DFT results

S4 Sc5 Si1 [I4/m] by r2SCAN meta-GGA => closest Sc–Si contact distance 2.60 Å, closest Sc–S contact distance 2.62 Å